First-principles data

formula & case & theory & remark & Hirshfeld charge on the In atom [e] & Hirshfeld spin population on the In atom \\
\hline
gaseous InMe2(dmae)⁻ & doublet, rearranged, anion of: (2-dimethylaminoethoxo)dimethylindium & ωB97X-D3(BJ) & the ion is at best metastable & 0.20 & 0.71 \\